restructured surface of fluorine-containing amorphous SiO2 following uptake of 4.1 HF per nm², 1.45 nm² cell / r²SCAN+rVV10 (remark: a rebuilt layer, which a real surface needn't reach; from a provisional projection; one patch of a glass that a learned potential made) / mean ICOHP in the starting surface of the silicon–oxygen back bonds that remain intact, surface Si subsequently bonded to 1 added F -9.00 eV / final-state average ICOHP of the unbroken back bonds to O of surface Si atoms having 1 added F neighbors -9.23 eV
Al1 Ir1 in Pm-3m, free-standing 0.78 nm thick (111) film, 9 atomic layers, both faces Al-terminated, 300 K, current along [1-21] / PBEsol on rescaled r²SCAN geometries (remark: not checked against measurements) / ballistic conductance per width G/W at -0.2 eV relative to the Fermi level 6.72 G₀/nm / ballistic conductance per width G/W at -0.1 eV relative to the Fermi level 6.50 G₀/nm / ballistic conductance per width G/W at +0.1 eV relative to the Fermi level 5.81 G₀/nm / ballistic conductance per width G/W at +0.2 eV relative to the Fermi level 5.99 G₀/nm
gaseous SnH(thf), name: hydrido(tetrahydrofuran)tin / ωB97M-V//ωB97X-D3(BJ) (remark: not checked against measurements) / adiabatic EA (anion relaxes to weakly associated fragments) 0.83 eV
Re in P63/mmc, Pb on Re's site at the I2 stacking fault on (0001) / RPBE on r²SCAN geometries (remark: not checked against measurements; the reference site may not be converged) / E_seg at the site nearest the fault plane, negative for binding -0.163 eV
IGZO in P2/m, Li-H pair (Li_Zn–H_i), Ga and Zn ordered in rows, charge +1, spin 1/2, about C1 symmetry, nucleus: In with 6 O at 2.14 to 2.29 Å and 1 H at 2.41 Å, 4.75 Å from the atom with the most spin / HSE06 hybrid DFT (remark: the isotropic part lacks core polarization) / A_iso(¹¹⁵In) -23.3 MHz / anisotropic ¹¹⁵In hyperfine interaction constant b (A∥ = a + 2b) 0.56 MHz
diamond cubic silicon, substitutional W dopant, net spin 2 μB at charge 0 and 1 μB at charge -1 / r2SCAN meta-GGA (remark: one charge would lose its carrier to a band; this method missed its lab check) / (−1/0) level relative to the valence band maximum 0.81 eV / (−1/0) level's depth below the conduction band minimum -0.04 eV
MoOF(a) → MoF(a) + O(a) on the Mo(111) facet / harmonic transition-state theory on optB88-vdW//rev-vdW-DF2 (remark: the same calculation in rev-vdW-DF2 missed its lab check on barriers) / log10(k1/s⁻¹), forward step, T = 200 °C 4.7 / log10(k1/s⁻¹), forward step, T = 300 °C 6.1 / log10(k1/s⁻¹), forward step, T = 400 °C 7.2 / log10(k_rev/s⁻¹) at 300 °C, per site at unit coverages 7.5
amorphous HfO2 with 6.7 OH per nm², reaction O-H* + MoO2Br2 → O-MoO2Br* + HBr, 1.19 nm² cell, gas at 10 Pa / transition-state theory on rev-vdW-DF2//r²SCAN+rVV10 (remark: this method missed its lab check on sticking probabilities; one patch of a glass that a learned potential made; with estimated vibrations) / log10 of net reaction events per site per second at 150 °C, disregarding competing reactions 3.7 / log10 of net reaction events per site per second at 250 °C, disregarding competing reactions 4.1 / log10 of net reaction events per site per second at 350 °C, disregarding competing reactions 3.9 / log10 of net reaction events per site per second at 450 °C, disregarding competing reactions 3.4
Lu5Si3C in P63/mcm, r2SCAN structure / r²SCAN + Boltzmann transport with a constant relaxation time (remark: this method missed its lab check on Hall coefficients for a constant mean free path; a component's sign depends on the scattering that is assumed; so anisotropic that a polycrystal's value can lie far from the mean) / ordinary RH at 295 K (H ∥ a, low-field limit, negative if electron-like) 11.1 ×10⁻¹⁰ m³/C / 295 K low-field ordinary Hall coefficient (B along c, electrons negative, holes positive) 4.00 ×10⁻¹⁰ m³/C / ordinary RH at 295 K (low-field limit, directional average, negative if electron-like) 8.72 ×10⁻¹⁰ m³/C
Cu3Sn in P63/mmc, r2SCAN structure / r2SCAN meta-GGA / resistivity–mean free path product for transport along a, constant-λ approximation 9.90 ×10⁻¹⁶ Ω m² / ρλ along the c axis at constant λ 9.83 ×10⁻¹⁶ Ω m² / constant-mean-free-path ρλ (harmonic mean over the three principal axes) 9.87 ×10⁻¹⁶ Ω m²
amorphous Ta2O5 surface with an OH density of 4.7 nm⁻², reaction Ru(EtCp)(NC4H4) → RuC11H13N(H)* (in which the surface's O-H bond parts, with what it took from the surface in brackets; Ru(EtCp)(NC4H4) = (ethylcyclopentadienyl)(pyrrolyl)ruthenium), 1.27 nm² cell / r²SCAN+rVV10 (remark: one patch of a glass that a learned potential made; the path is probably at a poor site; the slab has a lower form) / bond distance of the new N-H bond in the final state 1.10 Å
tin–iridium neutral-atom pair in isolation, lowest electronic state found / scalar-relativistic r²SCAN / energy of the highest occupied orbital at an internuclear distance of 0.9 Å -4.54 eV / energy of the highest occupied orbital at an internuclear distance of 1 Å -5.07 eV / energy of the highest occupied orbital at an internuclear distance of 1.1 Å -4.78 eV / energy of the highest occupied orbital at an internuclear distance of 1.2 Å -4.31 eV / energy of the highest occupied orbital at an internuclear distance of 1.3 Å -3.88 eV / energy of the highest occupied orbital at an internuclear distance of 1.4 Å -4.28 eV
Heusler Ni2ZrIn, r2SCAN structure / r²SCAN with spin–orbit coupling / ⟨vF⟩ 3.80 ×10⁵ m/s
an SnS-type monolayer of SnTe, at -4% biaxial strain, relaxed from a polar start / HSE06 on r²SCAN+rVV10 geometries (remark: not checked against measurements; it has no polar well) / theoretical band gap Eg 0.5 eV
β-silicon nitride in P63/m, Ti-vacancy pair (Ti_Si–V_N), charge -2, spin 1/2, on the N site with 3 Si at a mean 1.74 Å, about Cs symmetry, nucleus: Si with 4 N at 1.67 to 1.75 Å, 2.99 Å from the atom with the most spin, mean of 2 alike / r²SCAN on HSE06 geometries (remark: the isotropic part lacks core polarization) / isotropic HFCC of ²⁹Si -12.1 MHz / anisotropic HF interaction constant b for ²⁹Si (defined by A∥ = a + 2b) -0.67 MHz
amorphous In-Ga-Zn oxide (In:Ga:Zn = 3:1:1), Zn atom (bonded to 4 O; 2.29 Å from the defect) at interstitial H (charge -1; as H on metal; nearest metals Zn at 1.7 Å, In at 1.9 Å, Zn at 2.3 Å, In at 2.7 Å and In at 3.3 Å) / r2SCAN meta-GGA (remark: such values missed their lab check; a learned potential made the glass; usually not the lowest form at this charge; includes a lasting rearrangement of the glass) / ⁶⁷Zn NMR quadrupolar coupling parameter C_Q 30.8 MHz / quadrupole asymmetry parameter η 0.63
gaseous NHBr, name: bromohydridonitrogen / binary-encounter-Bethe (BEB) theory on Hartree-Fock orbitals with an ωB97M-V threshold (remark: not checked against measurements) / peak value of the total electron ionisation cross-section Q_ion 5.84 Å² / electron energy at the ionization cross section maximum 71 eV
ordered InAs0.25P0.75 in P-43m, Ti interstitial defect, an ordered alloy / HSE06 hybrid DFT (remark: a lower state may be missing; a further charge may be stable; this method missed its lab check) / minimum stable charge state 0.00 e
the gas-phase reaction Ti(MeCp)Cl3 → Ti(MeCp)Cl2 + Cl / a collision-limit estimate on ωB97M(2)//PBE0-D3(BJ) (remark: not checked against measurements) / log₁₀ of the upper-bound high-pressure-limit rate coefficient in s⁻¹ at 200 °C -22.5 / log₁₀ of the upper-bound high-pressure-limit rate coefficient in s⁻¹ at 300 °C -15.6 / log₁₀ of the upper-bound high-pressure-limit rate coefficient in s⁻¹ at 400 °C -10.7
amorphous Al2O3 surface with an OH density of 7.2 nm⁻², MoOCl4 adsorbed on a full inhibitor layer of (dimethylamino)trimethylsilane (bound by SiMe3(NMe2) + H* → SiC3H9* + C2H7N; 2.7 per nm²), 1.11 nm² cell / rev-vdW-DF2//r²SCAN+rVV10 (remark: not checked against measurements; one patch of a glass that a learned potential made; the slab has a lower form) / non-dissociative adsorption energy (negative if bound) -0.62 eV
4H-silicon carbide, Ge-vacancy pair (Ge_Si–V_C), 4H polytype, charge +1, spin 1/2, on the hexagonal site of Si and the quasi-cubic site of C, about Cs symmetry, nucleus: C with 4 Si at 1.86 to 1.89 Å, 1.86 Å from the atom with the most spin, mean of 2 alike / r²SCAN on HSE06 geometries (remark: in a test radical the isotropic part was over 25% off the all-electron value) / A_iso(¹³C) 17.7 MHz / anisotropic ¹³C HFC A_aniso (A∥ = A_iso + 2A_aniso) 2.53 MHz
NH3 over a complete fcc-hollow H adlayer on Ru(0001), coverage 0.99 per nm², intact / r²SCAN+rVV10 / shortest N-Ru bond length between adsorbate and surface 2.35 Å / maximum adsorption-induced N–H bond length change 0.002 Å
gas-phase dissociative ionization e⁻ + Ir(hfac)(CO) → Ir(CO) + hfac⁺ (rearranged) + 2 e⁻, hfac: hexafluoroacetylacetonato / B2GP-PLYP-D3(BJ)//ωB97X-D3(BJ) (remark: not checked against measurements) / thermochemical threshold at 0 K 13.87 eV
gaseous C2H5, name: ethyl radical / ωB97X-D3(BJ) / Hirshfeld partial charge on the CH2 unit -0.02 e / Hirshfeld partial charge on the CH3 unit 0.02 e / spin population (Hirshfeld) of the CH2 moiety 0.85 / spin population (Hirshfeld) of the CH3 moiety 0.15
the reaction CHOH* → CH* + OH* on Si-terminated NiSi2(111) / rev-vdW-DF2 / transition-state C–O bond length for the bond being broken 1.93 Å / absolute value of the transition-state imaginary frequency, frozen slab 390 cm⁻¹ / Q_ads^TS (Bader, net) -1.32 e / ZPE(TS) − ZPE(reactant state) -0.07 eV
H2O2 on Ni(111) / detailed balance with unit sticking on r²SCAN+rVV10//rev-vdW-DF2 (remark: the same calculation in rev-vdW-DF2 missed its lab check on binding energies) / desorption rate constant at 200 °C, log10(k/s⁻¹) 8.1 / desorption rate constant at 300 °C, log10(k/s⁻¹) 9.3 / desorption rate constant at 400 °C, log10(k/s⁻¹) 10.1
ordered In0.125Al0.875N in Cm, Mn at the Al position, an ordered alloy, on the 4b site with 4 N neighbours at a mean 1.90 Å / DD-RSH-CAM (remark: this method missed its lab check on levels) / PL FWHM (300 K, electron capture, initial charge 0) 0.66 eV
gaseous InMeI2, name: diiodo(methyl)indium / ωB97M-V//ωB97X-D3(BJ) / E(cation, optimized) − E(cation, neutral geometry) -0.66 eV / ΔE for anion relaxation from the neutral equilibrium structure -1.40 eV
anatase TiO2 co-doped with 1 Er substituting for Ti and 1 interstitial H per 8 formula units, lowest arrangement found, stress-free, space group Cm, the ideal anatase cell's axes a ≤ b, single domain at 0 K and fixed strain / r²SCAN+rVV10 with PBEsol's Born charges and ε∞ (remark: this method missed its lab check; functionals disagree over twofold along one direction; functionals disagree on whether it's polar; the cell is polar, so this may be a frozen ferroelectric's response) / mean static relative permittivity 58.7 / a-axis static dielectric constant 44.1 / static dielectric tensor component εbb 109 / static dielectric constant along c 23.5
rhodium metal in Fm-3m, free-standing 2.28 nm thick (100) film, 12 atomic layers, 300 K, current along [011] / PBEsol on rescaled r²SCAN geometries (remark: not checked against measurements) / ballistic conductance per width G/W at -0.2 eV relative to the Fermi level 52.1 G₀/nm / ballistic conductance per width G/W at -0.1 eV relative to the Fermi level 52.9 G₀/nm / ballistic conductance per width G/W at +0.1 eV relative to the Fermi level 53.3 G₀/nm / ballistic conductance per width G/W at +0.2 eV relative to the Fermi level 54.2 G₀/nm
gas-phase dissociative electron attachment e⁻ + Si(NH2)(NMe2) → Si(NMe2)⁻ + NH2 / r²SCAN-D4//ωB97X-D3(BJ) (remark: not checked against measurements; a ground state's spin is unsure) / thermochemical threshold at 0 K 3.68 eV
In2O3 (Ia-3) doped on In sites at an atomic ratio W/(W + In) = 6.25% (1.9×10²¹ cm⁻³), periodic array of neutral dopants, site beside 6 O, at the undoped r2SCAN lattice, site symmetry 2, no spin-orbit coupling / HSE06 on r²SCAN geometries (remark: this method missed its lab check; another form is close in energy, and other methods may prefer it) / Burstein–Moss shift ΔEBM (undoped host, rigid bands, same electron concentration) 1.735 eV / optical effective mass of the undoped host in the rigid-band approximation at the same electron concentration 0.440 mₑ / rigid-band unscreened plasma energy of the pristine host at equal electron density 2.45 eV